DFT results

a-SiO2 with a surface OH coverage of 4.1 per nm², reaction O-H* + Hf(NO3)4 → O-Hf(NO3)3* + HNO3 at a full inhibitor layer of bis(dimethylamino)dimethylsilane (bound by SiMe2(NMe2)2 + H* → SiC4H12N* + C2H7N; 2.1 per nm²), 1.45 nm² slab cell, gas phase at 10 Pa
functional: transition-state theory on rev-vdW-DF2//r²SCAN+rVV10
remark: not checked against measurements; from a constrained structure, not a true saddle; one patch of a glass that a learned potential made; the slab has a lower form; with estimated vibrations
lg(r_net / s⁻¹) per site, competing pathways excluded, T = 150 °C: -9.9
lg(r_net / s⁻¹) per site, competing pathways excluded, T = 250 °C: -8.4
lg(r_net / s⁻¹) per site, competing pathways excluded, T = 350 °C: -7.4

H-precovered AlN(0001), reaction GaCl3(g) + H* → GaCl2* + HCl(g) (exchange with a surface group; the molecule's Cl atom bonds to the surface group's H atom, and the rest of the molecule stays on the surface) at a surface Al atom, 75% H coverage of the top-layer atoms, lateral cell area 1.00 nm²
functional: RPBE//r²SCAN+rVV10
remark: not checked against measurements; other bonds change too
barrier for the back reaction of the adsorbed products: 1.34 eV

amorphous form of InGaZnO4, O atom (bonded to 1 In, 2 Ga and 1 Zn; 2.69 Å from the defect) at an O vacancy holding two H (charge 0; as two H on metals; the missing O was bonded to 2 In and 1 Ga; nearest metals In at 2.0 Å, Ga at 2.0 Å, In at 2.9 Å, Ga at 3.6 Å and Ga at 3.9 Å)
functional: r²SCAN
remark: such values missed their lab check; a learned potential made the glass; includes a lasting rearrangement of the glass
electric quadrupole coupling constant C_Q of the O-17 nucleus: -4.40 MHz
electric-field-gradient (EFG) asymmetry η: 0.56

the gas-phase reaction Hf(CF3)Cl3 → Hf(CF3)Cl2 + Cl
functional: a collision-limit estimate on ωB97M(2)//PBE0-D3(BJ)
remark: not checked against measurements; a species has a lower, rearranged form
log10 k∞ (s⁻¹), upper bound, 200 °C: -39.3
log10 k∞ (s⁻¹), upper bound, 300 °C: -29.3
log10 k∞ (s⁻¹), upper bound, 400 °C: -22.2

Sc-substituted wurtzite GaN (50% of all cation sites) with neighboring c-plane cation layers filled one by one, zero stress, Ga24Sc24N48 supercell, homogeneous polarization switching via the layered hexagonal phase
functional: r²SCAN
half of the polarisation reversal 2P_s along the c-axis: 114.3 μC cm⁻²

reaction Zr(CH3NCH2)(N(CH3)2)* → Zr(N(CH3)2)* + CH3NCH2* on Si-terminated ZrSi2(021) (axes c < a < b)
functional: harmonic transition-state theory on optB88-vdW//rev-vdW-DF2
remark: the same calculation in rev-vdW-DF2 missed its lab check on barriers; the saddle has no imaginary mode on a rigid slab
log10(kf/s⁻¹) at 200 °C: 1.6
log10(kf/s⁻¹) at 300 °C: 3.6
log10(kf/s⁻¹) at 400 °C: 5.0
log10 of the reverse rate constant in s⁻¹ at 300 °C, per site at unit coverages: 4.4

the gas-phase dissociation WMe4⁺ → WMe3 + CH3⁺
functional: ωB97M-V//ωB97X-D3(BJ)
remark: not checked against measurements
ΔE of dissociation at 0 K: 6.13 eV

loss of one H atom from adsorbed AlH2Cl to the Al/Ir-terminated IrAl(110) surface, leaving AlHCl* and H*
functional: harmonic transition-state theory on rev-vdW-DF2
remark: this method missed its lab check on barriers
log10 of the reaction probability per incident gas molecule at 300 °C: 0.0

aqueous-phase oxidation of Ga(OH)2(H2O)-AsH2 (a model cluster for GaAs) with H2O2 at the Ga-As bond, reactants plus 4 explicit H2O, etchant conc. 1 M, multistep oxidative route
functional: ωB97M-V/SMD//B3LYP-D4
remark: this method missed its lab check; includes the metal's uptake of water; the metal may hold too few waters
reactant complex (RC) electronic energy relative to infinitely separated reactants: -72.4 kJ mol⁻¹
electronic energy of the first intermediate relative to the separated reactants (with the bond whole and no new group other than water on the metal after the oxidant has split): -318.2 kJ/mol
electronic energy change from the isolated reactants to transition state 2 (2 transfers of hydrogen): -302.6 kJ mol⁻¹
electronic energy of the second intermediate relative to the separated reactants (with the bond whole and no new group other than water on the metal after the oxidant has split): -341.5 kJ/mol
electronic energy of the third transition state relative to the separated reactants (Ga-O forms and Ga-As breaks): -323.0 kJ/mol
ΔE_elec of the product complex vs. separated reactants: -381.2 kJ mol⁻¹

a-InZnO (In:Zn = 1:3), O atom (bonded to 4 Zn; 3.18 Å from the defect) at an O vacancy holding one H (charge -1; as H on metal; the missing O was bonded to 1 In and 3 Zn; nearest metals Zn at 1.5 Å, Zn at 1.7 Å, Zn at 1.8 Å, Zn at 2.6 Å and Zn at 2.9 Å)
functional: r²SCAN
remark: such values missed their lab check; a learned potential made the glass; metals trap two of the electrons, and in HSE06 such forms are almost never as stable as charge +1
electric quadrupole coupling constant C_Q of the O-17 nucleus: 2.09 MHz
electric-field-gradient (EFG) asymmetry η: 0.15

reaction of adsorbed Al(CH3)3 with adsorbed MoOCl4 to form adsorbed Al(CH3)3Cl and MoOCl3 on Mo(110)
functional: r²SCAN+rVV10//rev-vdW-DF2
remark: this method puts whole depositions too far uphill; a pose with a barely broken bond is lower
ΔrE for separately adsorbed species: 0.26 eV

(11-20) slab in vacuum with 3 cation layers cleaved from bulk wurtzite GaN (space group P6_3mc), clean surface
functional: one-shot HSE06 on r²SCAN+rVV10 orbitals and geometries
remark: not checked against measurements; the k-mesh can miss a band edge
ionisation energy (mean of both faces): 6.39 eV
E_vac − E_CBM averaged over both faces: 3.93 eV
computed band gap (counting any surface states): 2.46 eV